Computed values

## Sr3La4O9 (R32), on the lattice of Ba3La4O9
r²SCAN+D4 results
mean electronic relative permittivity: 3.757
long-wavelength refractive index (mean over directions): 1.938
birefringence (extraordinary less ordinary index): -0.014

## monoclinic ZrSnO4 (C2/c)
AK13 results
mean electronic relative permittivity: 4.614
long-wavelength refractive index (mean over directions): 2.148

## cubic SrCa3O4 (Pm-3m)
r2SCAN results
mean electronic relative permittivity: 3.528
long-wavelength refractive index (mean over directions): 1.878
birefringence (extraordinary less ordinary index): 0.000

## orthorhombic Al4NP2As (Pmm2), +1% uniaxial strain along [001]
r2SCAN results
remark: doubtful
mean electronic relative permittivity: 7.668
long-wavelength refractive index (mean over directions): 2.769

## rhombohedral K3RbCdAs2 (R3m)
PBEsol results
remark: doubtful
mean electronic relative permittivity: 5.441
long-wavelength refractive index (mean over directions): 2.333

## tetragonal Sr4BiTe2Br (I4/mmm)
PBEsol results
remark: doubtful
mean electronic relative permittivity: 7.217
long-wavelength refractive index (mean over directions): 2.686

## tetragonal Ca4BaTe5 (I4/mmm)
PBEsol results
remark: doubtful
mean electronic relative permittivity: 6.781
long-wavelength refractive index (mean over directions): 2.604

## rhombohedral MgZn2In2O6 (R3m), +2% biaxial strain in the (11-20) plane
PBEsol results
remark: doubtful
mean electronic relative permittivity: 4.748
long-wavelength refractive index (mean over directions): 2.179

## monoclinic PtAs2 (C2/c)
PBEsol results
remark: doubtful
mean electronic relative permittivity: 24.77
long-wavelength refractive index (mean over directions): 4.977

## Ca2InSbO6 (C2/m), -1.6% biaxial strain in the (100) plane
r²SCAN+D3(BJ)-ATM results
mean electronic relative permittivity: 3.835
long-wavelength refractive index (mean over directions): 1.958

## spinel CdIn2O4
LDA results
remark: doubtful
mean electronic relative permittivity: 5.054
long-wavelength refractive index (mean over directions): 2.248

## trigonal RbCdSbCl6 (P312)
r2SCAN results
mean electronic relative permittivity: 2.969
long-wavelength refractive index (mean over directions): 1.723
birefringence (extraordinary less ordinary index): -0.165

## rhombohedral Sn2SeS3 (R-3m), +1.2% biaxial strain in the (0001) plane
PBEsol results
remark: doubtful
mean electronic relative permittivity: 7.973
long-wavelength refractive index (mean over directions): 2.824

## monoclinic CsRbIn2I4 (C2)
r2SCAN results
mean electronic relative permittivity: 3.825
long-wavelength refractive index (mean over directions): 1.956

## monoclinic Tl2BaSn2Te4 (C2/m), +3% uniaxial strain along [010], other dimensions held
PBEsol results
remark: doubtful
mean electronic relative permittivity: 16.93
long-wavelength refractive index (mean over directions): 4.115

## trigonal NaLi2AcP2 (P-3m1)
PBEsol results
remark: doubtful
mean electronic relative permittivity: 10.28
long-wavelength refractive index (mean over directions): 3.206